DFT results

the reaction MoCl5(g) + 5/6 (CH3)2NNH2(g) → Mo(s) + 5/3 HCN(g) + 5 HCl(g) by rev-vdW-DF2 (remark: this method missed its lab check, putting depositions too far uphill) → electronic reaction energy 3.19 eV, reaction free energy with each gas at 1 bar (200 °C) -0.64 eV, reaction free energy with each gas at 1 bar (300 °C) -1.31 eV, reaction free energy with each gas at 1 bar (400 °C) -1.98 eV
wurtzite ZnO with 8.33% Li and 8.33% Al on the cation sublattice, stress-free, one quasi-random Zn40Li4Al4O48 cell, single domain by PBEsol (remark: not checked against measurements) → piezoelectric constant e33 1.17 C/m², piezoelectric constant e31 -0.64 C/m², piezoelectric constant e15 -0.46 C/m², piezoelectric constant e31,f of a clamped film -1.23 C/m²
bare (100)-oriented copper surface, ordered monolayer of the phosphonic acid C11H25O3P (R-PO(OH)2 → RPO3H* + ½ H2, R = undecyl), 3.94 molecules per nm², 1 per cell by r²SCAN+rVV10 on rev-vdW-DF2 geometries (remark: not checked against measurements) → reaction energy per molecule (from the uncoated surface and the gas, negative if favourable) -2.76 eV, work function of the uncoated surface 4.69 eV
non-crystalline In–Ga–Zn oxide with [In]:[Ga]:[Zn] = 2:1:1, Zn atom (with a share of the trapped electrons; neighbours O at 1.92, 2.00 and 2.18 Å; nearest metal Ga at 2.34 Å; 4.05 Å from the defect) at interstitial H (charge -1; as a hydroxyl; nearest metals Ga at 2.4 Å, In at 2.7 Å, In at 2.7 Å, In at 2.8 Å and In at 2.8 Å) by r2SCAN (remark: a learned potential made the glass; metals trap two of the electrons, and in HSE06 such forms are almost never as stable as charge +1) → gain of s electrons in the atom's sphere (relative to the same atom without the defect) 0.09
OH-terminated amorphous Al2O3 (7.2 OH nm⁻²), reaction OH* + BuPO3H2 → O2P(OH)Bu* + H2O (BuPO3H2 = butylphosphonic acid), 1.11 nm² cell by rev-vdW-DF2//r²SCAN+rVV10 (remark: not checked against measurements; one patch of a glass that a learned potential made; other bonds change too; the path is probably at a poor site; the slab has a lower form) → reaction energy (from the separated reactants to the adsorbed products) -1.37 eV, reaction energy (from the separated reactants to the separated products) -0.40 eV, desorption energy of the gaseous product 0.97 eV
O-covered Rh(100) at a coverage of 3.5 O atoms/nm², starting from the clean surface, 1.15 nm² cell by r²SCAN+rVV10 (remark: its electronic state is in doubt; this method missed its lab check on level shifts) → work function 5.52 eV, change in work function from the unmodified surface 0.32 eV
the gas-phase insertion IrF6 + SiCl2 → Ir(SiCl2F)F5 by ωB97M-V//ωB97X-D3(BJ) (remark: this method missed its lab check on transition metals' reaction enthalpies; a species has a lower, rearranged form; strong spin-orbit coupling is left out) → reaction enthalpy at 298 K -328.6 kJ/mol, Gibbs energy of reaction at 100 °C and 1 bar -276.4 kJ/mol, Gibbs energy of reaction at 200 °C and 1 bar -261.3 kJ/mol, Gibbs energy of reaction at 300 °C and 1 bar -246.2 kJ/mol, Gibbs energy of reaction at 400 °C and 1 bar -231.1 kJ/mol
monoclinic (P21/c) ZrO2 with Sn on 18.8% of the cation sites, stress-free, one quasi-random Zr26Sn6O64 cell by r2SCAN (remark: not checked against measurements) → shortest edge of the pseudocubic cell 5.153 Å, middle edge of the pseudocubic cell 5.159 Å, longest edge of the pseudocubic cell 5.397 Å
heavily Bi-doped Si3Ge (P-4m2) with 6.25% substitution on the Ge sublattice (7.5×10²⁰ cm⁻³), ordered alloy, periodic array of neutral dopants, at the undoped r2SCAN lattice, no spin-orbit coupling by HSE06 on r²SCAN geometries (remark: not checked against measurements) → shift of the valence band edge on doping (aligned at the host's cores) -0.025 eV, spectral weight kept by the valence band edge 99 %, share of the valence band edge on Bi 2.8 %, shift of the conduction band edge on doping (aligned at the host's cores) -0.250 eV, spectral weight kept by the conduction band edge 87 %, share of the conduction band edge on Bi 8.7 %
amorphous InGaZnO4, Ga atom (bonded to 5 O at 1.90 to 2.11 Å), defect-free, quenched sample 4 by r2SCAN (remark: such values missed their lab check; a learned potential made the glass) → quadrupole coupling C_Q of ⁷¹Ga -10.3 MHz, field-gradient asymmetry η 0.83
hydroxylated m-HfO2(-111) with 2.3 terminal and 2.3 bridging OH groups per nm², band of the rock of CH3 bonded to Si (mixed with the antisymmetric Si-C stretch of CH3 bonded to Si; the 3rd highest in wavenumber of 3 such; 3 modes per cell) at the reacting site after the step O-H* + SiMe3(NMe2) → O-SiMe3* + HNMe2, 1.3 nm² cell by PBEsol (remark: not checked against measurements; the product may have lower forms; rough, from few k-points) → infrared intensity (per cell, summed over both in-plane directions) 12 km/mol
the aqueous cleavage of the Ge-Ge bond of Ge(GeH3)2F-GeH3 (a cluster model of germanium) by HF, 3 further explicit waters, etchant at 1 mol/L, direct path with no adduct by ωB97M-V/SMD//B3LYP-D4 (remark: this method missed its lab check; ωB97M-V's barriers for Ge and SiGe are far above those from measured etch rates) → gas-phase electronic part of the Gibbs energy barrier at 25 °C 149.4 kJ/mol, continuum solvation part of the Gibbs energy barrier at 25 °C -50.0 kJ/mol, zero-point part of the Gibbs energy barrier at 25 °C -5.2 kJ/mol, thermal enthalpy part of the Gibbs energy barrier at 25 °C 1.4 kJ/mol, entropic (-TΔS) part of the Gibbs energy barrier at 25 °C 50.2 kJ/mol